Compound	System	Theory	Remark	Result
Σ11 (441)/(-2-25)[1-10] asymmetric tilt grain boundary in fcc Ir	-	PBEsol + Landauer transport	the same calculation in r2SCAN missed its lab check	Sharvin-corrected specific resistance 0.579 fΩ m²; mean probability of electron backscattering into the (441) grain for incidence from that grain 53.7 %; mean probability of electron backscattering into the (-2-25) grain for incidence from that grain 54.3 %; Landauer conductance per unit area 0.9336 ×10¹⁵ S/m²
7.7 O atoms/nm² at the interface between FeB-type TiSi(010) and FeB-type TiSi(010)	stacking from bottom to top, close-packed rows parallel	r2SCAN + Landauer transport	this method missed its lab check on sharp joins of pure metals; an idealized interface; it has moments that may be an artifact	Sharvin-corrected specific resistance 6.28 fΩ m²; average reflection probability R 61.1 %; Landauer conductance per unit area 0.09726 ×10¹⁵ S/m²